Simulation summary

gaseous RhH(CO)4⁻, doublet, rearranged, anion of: tetracarbonylhydridorhodium
functional: ωB97X-D3(BJ)
zero-point energy correction: 1.107 eV

amorphous SiO2 with 4.1 OH per nm², reaction O-H* + Mo(NtBu)2(NMe2)2 → O-Mo(NtBu)2(NMe2)* + HNMe2 (Mo(NtBu)2(NMe2)2 = bis(tert-butylimido)bis(dimethylamido)molybdenum) at a full inhibitor layer of butylphosphonic acid (bound by BuPO3H2 + OH* → PC4H10O3* + H2O; 3.4 per nm²), less one molecule per cell,, 1.45 nm² cell, gas at 10 Pa
functional: transition-state theory on r2SCAN+rVV10
remark: not checked against measurements; a lower path may exist; one patch of a glass that a learned potential made; the slab has a lower form; with estimated vibrations
log10(A / s⁻¹) for the reaction from the adsorbed state at 250 °C: 7.8
common logarithm of the forward reaction rate coefficient (per second, from the adsorbed state) at 250 °C: -0.4

Li2PdAl in F-43m, cubic, r²SCAN geometry
functional: r²SCAN
resistivity–mean free path product, constant-λ approximation: 8.25 ×10⁻¹⁶ Ω m²

O vacancy with 2 added H atoms near the monoclinic HfO2(001)/amorphous SiO2 interface, 0.5 Å from interface 2 in m-HfO2
functional: HISS
remark: one site in one model; a metastable level in HSE06; includes a wider rearrangement of the stack; the same calculation in HSE06 missed its lab check
E(+1/0) − Ev, m-HfO2: 2.35 eV

bare Si(100), with buckled dimers (p(2×2)), reaction SiHCl3 → SiHCl2* + Cl*, 1.18 nm² cell
functional: optB88-vdW//r2SCAN+rVV10
remark: r2SCAN+rVV10 missed its lab check on barriers; a lower path may exist
activation barrier from the adsorbed state: 0.24 eV
transition-state energy relative to the separated reactants: -0.30 eV

wurtzite-type AlN with zinc substituted on 16.7% and zirconium on 16.7% of the cation sites, zero external stress, random alloy modelled by one Al32Zn8Zr8N48 SQS
functional: r²SCAN
remark: the same calculation in r2SCAN+rVV10 missed its lab check
basal-plane high-frequency permittivity ε∞,11, 3 ∥ c: 5.21
ε∞ parallel to c: 5.40

Mo5Si3 (pentamolybdenum trisilicide) in I4/mcm, tetragonal, substitutional N (N_Mo) in the off-centre configuration, Wyckoff position 16k, occupied by Mo
functional: PBEsol + defect scattering theory
remark: not checked against measurements; another form has nearly the same energy
direction-averaged residual resistivity per atomic percent in the dilute limit: 53.0 μΩ cm per at.%

Cu(cyclo-CH2CH2CHCHCH2CHCHCH)* → Cu* + cyclo-CH2CH2CHCHCH2CHCHCH* on Cu(111)
functional: harmonic transition-state theory on RPBE//rev-vdW-DF2
remark: DFT didn't follow the whole path
log10(k1/s⁻¹), forward step, T = 200 °C: -2.5
log10(k1/s⁻¹), forward step, T = 300 °C: 0.0
log10(k1/s⁻¹), forward step, T = 400 °C: 1.8
lg(k_rev/s⁻¹) at 300 °C, site-normalised, unit coverages: 5.3

gas-phase reaction TiCl3(NHiPr) → TiCl3(NH2) + propene
functional: r2SCAN-D4//PBE0-D3(BJ)
remark: not checked against measurements
enthalpy of reaction at 298 K: 88.8 kJ mol⁻¹

bare Ru(0001) surface, HfCl4 adsorbed on a full inhibitor layer of trimethoxy(propyl)silane (bound by Si(nPr)(OMe)3 → SiC6H15O3* + ½ H2; 1.9 per nm²), 1.57 nm² surface unit cell, gas-phase pressure of 10 Pa
functional: transition-state theory on rev-vdW-DF2//r2SCAN+rVV10
remark: not checked against measurements; with estimated vibrations
log10 of the fractional coverage of physisorbed or chemisorbed intact molecules in equilibrium with the gas at 250 °C, not counting reactions: -6.6

amorphous InGaZnO4, Zn atom (bonded to 5 O at 1.91 to 2.13 Å), defect-free quenched configuration #6
functional: r2SCAN with semicore states
remark: such values missed their lab check; a learned potential made the glass
⁶⁷Zn NMR quadrupolar coupling parameter C_Q: 19.7 MHz

free-standing monolayer antimonene (buckled honeycomb)
functional: dielectric-dependent range-separated hybrid r2SCAN
calculated VBM–CBM gap: 2.53 eV

single Mo adatom on one layer of pseudomorphic Nb on W(110)
functional: r2SCAN+rVV10
remark: not checked against measurements; the added element's arrangement is assumed
lowest-barrier direction's hop activation energy: 0.310 eV

MoB (molybdenum monoboride) in I41/amd, tetragonal, r²SCAN geometry
functional: PBEsol + Boltzmann transport with a constant mean free path
remark: the same calculation in r2SCAN missed its lab check
apparent carrier concentration from the magnitude of the mean Hall coefficient at 295 K: 4.73 ×10²² cm⁻³
Hall mobility at 295 K divided by the mean free path in nm: 1.27 cm²/Vs

Al (aluminum) in Fm-3m, cubic, non-close-packed step running along [11-2] on the (111) surface, one atomic layer in height, derived from (354) without reconstruction, steps separated by terraces of width 11.4 Å
functional: r2SCAN+rVV10 on rescaled PBEsol geometries
remark: rough, as it depends on the slab's thickness; such dipoles came out smaller than the few measured ones
step-edge dipole p_step per unit cell along the step (positive if the work function drops): -0.124 D

an interstitial N2 molecule in amorphous In-Ga-Zn oxide (In:Ga:Zn = 1:1:4), at a site beside a void where it rests at charge 0 as an N2 molecule, with N bonded to Zn at 2.44 Å, and N bonded to no metal, Fermi level at the conduction band minimum, against N2 gas
functional: HSE06 (relaxed in HSE06)
remark: a learned potential made the glass; not checked against measurements; without dispersion; one site in one model
defect formation energy E^f[X^q] for q = 0: 1.73 eV

reaction CH4* → CH3* + H* on Al-terminated RuAl(100) precovered with 7.4 CH3 per nm², 1.07 nm² surface supercell
functional: optB88-vdW//rev-vdW-DF2
remark: not checked against measurements; the layer rearranges into a higher form than its reference, and a lower one may exist
energy of reaction with all species adsorbed separately: 0.75 eV

SiH adlayer on the Co/Si-terminated CoSi2(110) surface, 1.21 nm² surface supercell
functional: rev-vdW-DF2
remark: not checked against measurements
adlayer formation energy per adsorbate at 0.8/nm², with gaseous SiH4 and H2 as reference states: -0.84 eV
adlayer formation energy per adsorbate at 2.5/nm², with gaseous SiH4 and H2 as reference states: -0.79 eV
adlayer formation energy per adsorbate at 4.9/nm², with gaseous SiH4 and H2 as reference states: -0.80 eV
adlayer formation energy per adsorbate at 7.4/nm², with gaseous SiH4 and H2 as reference states: -0.82 eV
adlayer formation energy per adsorbate at 9.9/nm², with gaseous SiH4 and H2 as reference states: -0.79 eV
adlayer formation energy per adsorbate at 10.7/nm², with gaseous SiH4 and H2 as reference states: -0.71 eV

β-Si3N4 in P63/m, Re on Si's site, net spin 0 μB at charge -1 and 1 μB at charge -2, in a metastable form at charge -1
functional: HSE
remark: one charge is never the lowest (negative U); such barriers missed their lab check, and real ones can be far lower
Marcus barrier for electron capture in charge state -1: 1.55 eV
activation barrier for capture of a hole at charge -2, Marcus model: 0.92 eV

clean (100)-oriented TiN surface, reaction CH3S* → CH3* + S* at a full inhibitor layer of methanethiol (bound by MeSH → CH3S* + ½ H2; 6.2 per nm²), 1.78 nm² surface unit cell
functional: r2SCAN+rVV10
remark: this method missed its lab check on layers' densities and losses
activation energy (E_act): 1.83 eV

adsorbed SiI3N(CH3)2 on the silicon-terminated (210) surface of TiSi (indexed with b < c < a)
functional: detailed balance with unit sticking on rev-vdW-DF2
remark: this method missed its lab check on binding energies
log₁₀ of the desorption rate coefficient in s⁻¹ at 200 °C: 4.5
log₁₀ of the desorption rate coefficient in s⁻¹ at 300 °C: 6.9
log₁₀ of the desorption rate coefficient in s⁻¹ at 400 °C: 8.5

the reaction SiI2OC(CH3)(CHC(CH3)(O))* → acac* + SiI2* on Si-terminated IrSi(011) (axes b < a < c), acac: acetylacetonate
functional: harmonic transition-state theory on rev-vdW-DF2
remark: this method missed its lab check on barriers
log10(k1/s⁻¹), forward step, T = 200 °C: 2.4
log10(k1/s⁻¹), forward step, T = 300 °C: 4.6
log10(k1/s⁻¹), forward step, T = 400 °C: 6.1
lg(k_rev/s⁻¹) at 300 °C, site-normalised, unit coverages: 5.3

bare Ir(111), Si atom (in SiH; bonded to H, and to 3 Ir of the surface) of reacted SiH4 (split into SiH (on Ir) and 3 × H (on Ir)), coverage 0.98 per nm²
functional: r2SCAN ΔSCF on r2SCAN+rVV10 geometries
remark: not checked against measurements; other products may be lower
Si 2p3/2 chemical shift from silicon bonded to 4 H in the free SiH4 molecule, vacuum-referenced by adding the adsorbate-free surface's work function: -1.68 eV
initial-state Si 2p3/2 binding energy shift (vs. Si bound to 4 H in gaseous SiH4, work function of the adsorbate-free surface added): 2.08 eV
Si 2p3/2 binding-energy shift due to final-state effects, relative to silicon bonded to 4 hydrogen atoms in gaseous SiH4, after adding the work function of the surface without adsorbates: -3.76 eV

clean, flat (112) facet of C11b-structured MoSi2 with Si termination, as-cut d12 = 0.65 Å, second layer (Mo), 1x1 surface unit cell
functional: r2SCAN + Boltzmann transport
remark: this method missed its lab check on pure metals
complement of the specularity parameter, 1 - p (0 for specular scattering): 0.752
excess resistivity × film thickness per surface, thick-film limit, mean over current directions: 92.31 μΩ cm nm
Δρ·d per surface, thick-film limit, I ∥ [11-1]: 166.72 μΩ cm nm
Δρ·d per surface, thick-film limit, I ∥ [1-10]: 20.01 μΩ cm nm
unrelaxed 1 − p, with p the Fuchs specularity parameter (0 for specular reflection): 0.774
(ρ_film − ρ0)·t/2 for a thick film with two identical, totally diffuse surfaces: 122.77 μΩ cm nm

aminated monoclinic HfO2(001), with 3.8 bridging NH2 and 3.8 bridging OH per nm², etch step *Hf + *NH2 + HF(g) → *Hf-F + NH3(g) (HF turning NH2 into NH3), 1.06 nm² cell
functional: HSE06-D3(BJ)//r2SCAN+rVV10
remark: not checked against measurements; a better way to the gas may need less; the surface is metastable, as it has a lower form
product desorption energy: 1.17 eV

hydroxylated m-ZrO2(-111) with 4.5 bridging OH/nm², reaction O-[C4H12NSi]* + MoO2Cl2 → O-MoOCl2(O[C4H12NSi])* at a full inhibitor layer of bis(dimethylamino)dimethylsilane (bound by SiMe2(NMe2)2 + H* → SiC4H12N* + C2H7N; 2.3 per nm²), less one molecule per cell,, 1.33 nm² surface unit cell
functional: HSE06-D3(BJ)//r2SCAN+rVV10
remark: not checked against measurements; other bonds change too
ΔE_rxn (separated reactants → adsorbed products): -0.89 eV

Nb7B6C3 in Cmmm, orthorhombic, r2SCAN-relaxed structure, a < c < b
functional: LAK + Boltzmann transport with a constant mean free path
remark: the same calculation in r2SCAN missed its lab check; so anisotropic that a polycrystal's value can lie far from the mean
apparent carrier concentration from the magnitude of the mean Hall coefficient at 295 K: 1.04 ×10²² cm⁻³
Hall mobility at 295 K divided by the mean free path in nm: 2.39 cm²/Vs

aqueous [Fe(C3H4N2)2(H2O)4]³⁺, octahedral, sextet, ligand bound by 2 ring N, protonated at ring N ×2; ligand, in any protonation state: pyrazole
functional: B3LYP-D4/C-PCM with no outer waters
r(O–H) for the most positive H: 0.973 Å
zero-point vibrational energy (ZPVE): 646.5 kJ mol⁻¹
iron coordination number (CN): 6

reaction SiH3N(CH3)2* → SiH2N(CH3)2* + H* on Ni-terminated δ-Ni2Si(100) (axes b < a < c) precovered with 1.3 iPr-amd per nm², 1.57 nm² cell, iPr-amd: N,N'-diisopropylacetamidinate
functional: rev-vdW-DF2
remark: the layer rearranges into a higher form than its reference, and a lower one may exist
Si-H bond length in the transition state (breaking bond): 2.19 Å
transition-state imaginary-mode wavenumber with immobile slab atoms, sign dropped: 393 cm-1
net charge on the adsorbate at the saddle point (Bader partitioning): -0.03 e
ZPVE correction to the forward barrier height: -0.03 eV

atomic O adsorbed on fluorinated α-Al2O3(1-102), with 8.2 terminal F and 8.2 bridging F per nm², coverage 0.82 per nm²
functional: RPBE-D3//r2SCAN+rVV10
remark: not checked against measurements; the gap nearly closes, so it's sensitive to the cell and method; the surface is metastable, as it has a lower form; a bond of the surface opens
energy of adsorption, negative when adsorption is favorable: -0.93 eV
adsorption energy using one-half the total energy of free O2 as the zero: 1.96 eV

the reaction Rh(PF3)2* → Rh(PF3)* + PF3* on Rh(111)
functional: r2SCAN+rVV10//rev-vdW-DF2
remark: this method puts whole depositions too far uphill; the slab's lower magnetic state isn't used
energy of reaction with all species adsorbed separately: -0.13 eV

amorphous multicomponent oxide with In, Ga and Zn cations in a mole ratio of 4:1:1, O atom (neighbours Ga at 1.85 Å (which has 5 O), In at 2.03 Å (4 O), In at 2.14 Å (6 O)), defect-free quenched configuration #2
functional: HSE06 ΔSCF on r2SCAN geometries
remark: not checked against measurements; a learned potential made the glass
ΔBE(O 1s) relative to the O mean in the defect-free film: 0.05 eV